Simulation summary

formula, system, functional, remark, core-level O 1s binding-energy shift (relative to O bonded to C in gaseous CoCp(CO)2) [eV]
bare a-InGaZnO4 surface, "O atom (bonded to C) of intact adsorbed CoCp(CO)2, adsorbed at an areal density of 0.86/nm²", PBEsol ΔSCF on r2SCAN+rVV10 geometries, "not checked against measurements; one small patch, and a learned potential made the glass; a bond of the surface opens", -0.05